Computed values

Formula  Case  Theory  Mixing enthalpy ΔH_mix with respect to Bi2Sb4Te9 and Bi2Sb4Se9 in the same 2D structure [meV/atom]
Bi2Sb4Te5Se4  sheet  PET-OMAD-S (machine-learned potential)  10.68